According to HSE06 ΔSCF on r2SCAN+rVV10 geometries, a C atom (in C12H30HfN3; bonded to 3 H and C; one of 6 alike) of the adsorbed product of the step O-H* + Hf(NEt2)4 → O-Hf(NEt2)3* + HNEt2 on α-cristobalite SiO2(101) with 4.9 single silanols per nm² (coverage 0.61 per nm²) (remark: not checked against measurements; the product may have lower forms) has a core-level C 1s binding-energy shift (relative to C bonded to 3 H and C in gaseous Hf(NEt2)4) of -0.16 eV.